## SnSe₂, point defect Bi_Sn in a sheet, 14.3% Bi-doped
LDA results
work function: 6.14 eV